DFT results

Al2CY6 [Fm-3m, No. 225], (111)-oriented surface, 11.1 Å thick by r2SCAN+SOC -> work function 3.62 eV
Cu2I3 [Cc, No. 9], Hg at the Cu position (site 2 of 2), 1 out of 12 by r2SCAN -> ΔE_sub -0.30 eV